Calculated properties

- SiO<sub>2</sub>/Si(001) (model 4), model's 4 Si atoms bonded to three Si and one O in the Si in a stack: PBEsol on HSE06 geometries (remark: atoms' shifts narrowly missed their lab check; one small model of the interface; the frozen core made Si's shifts 12% too large in test molecules) mean initial-state Si 2p core-level shift (CLS), referenced to the average BE inside the Si 0.51 eV, lowest initial-state shift ΔE<sub>B</sub> of the Si 2p level relative to its mean in the interior of the silicon 0.17 eV, max initial-state ΔE<sub>B</sub>(Si 2p) relative to the mean E<sub>B</sub> inside the Si 0.85 eV